Computed values

Pd6Al in #148 by r²SCAN-L (remark: doubtful: it includes the strain energy of another functional's geometry) -> ΔEf -0.35 eV/atom